First-principles data

formula  symmetry  functional  remark  highest Γ-point phonon frequency [cm^-1]
FeZnBi2O6  R3, #146  r²SCAN+U  without LO-TO splitting  593
genthelvite (Be3Zn4Si3O12S)  -  r²SCAN  without LO-TO splitting  1014
CaFe2O4-type Dy2BaS4  -  r²SCAN+rVV10  without LO-TO splitting  332
Ca2NbVO6  P21/c  r²SCAN+U  without LO-TO splitting  785
InAgTeSe  Cc, #9  r²SCAN+rVV10  without LO-TO splitting  204
Ni4Ir  I4/m  r²SCAN  without LO-TO splitting  254
Ruddlesden–Popper SnCs2I2Cl2  I4/mmm, #139  r²SCAN+rVV10  has imaginary modes; without LO-TO splitting  112
HfVP3O12  R3c, #161  r²SCAN  without LO-TO splitting  1295
Ta2BiO6F  Imma, #74  r²SCAN  has imaginary modes; without LO-TO splitting  909
LiGeTaO5  P21/c, #14  r²SCAN  without LO-TO splitting  965
Ag2HgGeTe2S2  C2  r²SCAN+rVV10  without LO-TO splitting  366
caesium metaphosphate (CsPO3)  Pnma, #62  r²SCAN  has imaginary modes; without LO-TO splitting  1255